Computed values

| compound | system | method | remark | result |
|---|---|---|---|---|
| AlMe2Cl adsorbed on bare α-Al2O3(0001) | coverage 0.73 per nm², intact | ωB97M-V//r2SCAN+rVV10 | not checked against measurements; counts from the monomer, though the vapour can be largely dimers | adsorption energy (negative if bound) -4.36 eV |
| adsorbed H₂ on hydroxylated anatase-TiO₂(001), 4.7 terminal OH/nm² | molecular adsorption, coverage 0.78 nm⁻² | rev-vdW-DF2//r2SCAN+rVV10 | not checked against measurements; the real surface's reconstruction is left out | adsorption energy (negative if bound) -0.08 eV |
| atomic N adsorbed on hydroxylated wurtzite ZnO(0001), with 5.6 bridging OH per nm² | adsorbate loading of 0.92 per nm² | HSE06-D3//r2SCAN+rVV10 | not checked against measurements; the slab has an unscreened polarization field; a bond of the surface opens | adsorption energy (negative if bound) -1.89 eV; adsorption energy (against half a free N2 molecule) 3.01 eV |
| HF adsorbed on amorphous SiO₂ with 4.1 F per nm² | molecular adsorption, coverage 0.69 nm⁻² | HSE06-D3//r2SCAN+rVV10 | not checked against measurements; one small patch, and a learned potential made the glass; the surface is metastable, as it has a lower form | adsorption energy (negative if bound) -0.31 eV |